| formula | method | remark | result |
|---|---|---|---|
| gas-phase reaction Ta(NtBu)(NEt2)3 + HF → Ta(NtBu)F(NEt2)2 + HNEt2 | r2SCAN-D4//PBE0-D3(BJ) | not checked against measurements; the reactants first form a complex; the barrier from the reactants' complex may be much higher | activation enthalpy at 298 K (one step, from separated reactants) -44.7 kJ/mol |
| gas-phase reaction Ge(OiPr)4 + HF → GeF(OiPr)3 + iPrOH | r2SCAN-D4//PBE0-D3(BJ) | not checked against measurements; the barrier from the reactants' complex may be much higher | activation enthalpy at 298 K (one step, from separated reactants) 8.5 kJ/mol |
| formation of Rh(CH2CHCH2)(SiH3)2(CO) from Rh(CH2CHCH2)(CO) and Si2H6 by gas-phase oxidative addition | PW6B95-D3(BJ)//ωB97X-D3(BJ) | the same calculation in ωB97M-V missed its lab check on activation energies | activation enthalpy at 298 K (from separated reactants, singlet path) -123.3 kJ/mol |
| gas-phase reaction MoCl5 + HF → MoFCl4 + HCl | CCSD(T)//PBE0-D3(BJ) | not checked against measurements; the barrier from the reactants' complex may be much higher | activation enthalpy at 298 K (one step, from separated reactants) 26.3 kJ/mol |